{"compound": "monoclinic Cu4SnZn8", "space_group": "C2/m, No. 12", "system": "point defect Cd(Zn) (14-fold site), 1 out of 16", "method": "hybrid DFT (HSE06)", "substitution energy E_sub [eV]": 0.2}
{"compound": "triclinic ordered Al0.5Ga0.5P0.25As0.5Sb0.25", "space_group": "P1, No. 1", "method": "PET-OMat-S (machine-learned potential)", "bulk modulus K [GPa]": 61}
{"compound": "tetragonal AsClNbO5Rb", "space_group": "P4/nmm, No. 129", "system": "neutral point defect V(Rb), periodic cell with 36 atoms", "method": "r2SCAN+rVV10", "total spin moment ms of the cell [μB]": 1, "largest local magnetic moment (spin contribution) [μB]": 0.198}
{"compound": "tetragonal FeKO4RbTl", "space_group": "I-4, No. 82", "method": "DFT (PBEsol)", "remark": "not the ground state", "mixing energy relative to K2TlFeO4 and Rb2TlFeO4 in the I-4 structure [meV/atom]": 8.096}
{"compound": "TiCo2Al5", "space_group": "P2/m", "method": "DFT (r2SCAN)", "lattice parameter a [angstrom]": 4.506, "lattice constant b [angstrom]": 5.579, "c-axis lattice parameter [angstrom]": 4.565, "calculated density [g/cm3]": 4.559, "average nearest-neighbor distance [angstrom]": 2.648, "average bond length from Ti to its 12 closest atoms [angstrom]": 2.685}
{"compound": "hexagonal GaSc3(0001) surface", "space_group": "P63/mmc, No. 194", "system": "slab thickness = 9.8 Å", "method": "hybrid DFT (HSE06)", "calculated band-gap energy [eV]": 0.0}
{"compound": "tetragonal Al2NP", "space_group": "P-4m2, No. 115", "system": "point defect C(N), 1 out of 8", "method": "DFT (r2SCAN)", "density of states within about 0.4 eV of the Fermi energy [states/eV per atom]": 0.184}
{"compound": "MnFe9Co2", "space_group": "P4/mmm", "system": "neutral Fe vacancy (site 1 of 4), 24-atom cell", "method": "DFT (r2SCAN)", "density of states within about 0.4 eV of the Fermi energy [states/eV per atom]": 0.575, "spin polarization P close to the Fermi level [%]": -53.25, "total spin moment ms of the cell [μB]": 60.56, "largest local magnetic moment (spin contribution) [μB]": 3.492}
{"compound": "V2NiAu", "space_group": "P4/mmm", "system": "neutral V-on-Au antisite, 32-atom cell", "method": "r2SCAN+rVV10", "density of states within about 0.4 eV of the Fermi energy [states/eV per atom]": 1.019}
{"compound": "monoclinic CCrN4Ti4", "space_group": "C2/m, No. 12", "system": "neutral point defect C(N) (next to 2 Cr and 4 Ti), 30-atom supercell, referenced to the pure elements", "method": "BEEF-vdW", "remark": "not the ground state; doubtful: it includes the strain energy of another functional's geometry", "E_form [eV]": 1.3}
{"compound": "Cd5Zn2Te7", "space_group": "R3m", "system": "Bi substituting for Te (site 5 of 7), 1 in 21", "method": "HLE17", "remark": "doubtful: the moment doesn't fit the electron count, so bands are partly filled on this k-mesh", "total spin moment ms of the cell [μB]": 0.844, "largest local magnetic moment (spin contribution) [μB]": 0.262}
{"compound": "tetragonal BClN2Zr", "space_group": "I-4m2, No. 119", "method": "PET-MAD-S 1.6 (machine-learned potential)", "formation energy from the elements [eV atom⁻¹]": -1.4}
{"compound": "tetragonal BeCu2I4(101) surface", "space_group": "I-42m, No. 121", "system": "slab thickness = 21.0 Å", "method": "DFT-LDA", "remark": "doubtful: it includes the strain energy of another functional's geometry", "γ_surf [J/m2]": 0.2}
{"compound": "trigonal HfTe6Ti2", "space_group": "P-31m, No. 162", "system": "sheet, 2-layer slab", "method": "r2SCAN+D3(BJ)", "average nearest-neighbor distance [angstrom]": 2.789, "vertical distance between the top and bottom atoms [angstrom]": 10.12, "average spacing between adjacent layers [angstrom]": 6.680}
{"compound": "monoclinic Ac4AgCu3O4S3Se", "space_group": "Cm, No. 8", "method": "DFT (r2SCAN)", "electron effective mass m* [m_e]": 0.28}
{"compound": "monoclinic Hf4S10Sn", "space_group": "C2/m, No. 12", "method": "HSE06+D3", "average spacing between adjacent layers [angstrom]": 6.051}